First-principles data

r2SCAN+rVV10 predicts that HgIF [R3m] has a volume of 25.8 Å^3/atom.
PBEsol gives ScMo7 [Im-3m] a volume of 15.6 Å^3/atom.